Simulation summary

Crystal & Symmetry & Case & Functional & Volume [Å³/atom] \\
\hline
GaInP$_{2}$ & P3m1 & -3% biaxial strain parallel to (0001) & MACE-MPA-0 (machine-learned potential) & 22.9 \\
Hg$_{6}$STe$_{5}$ & P3m1 & - & PET-MAD-S 1.6 (machine-learned potential) & 34.0 \\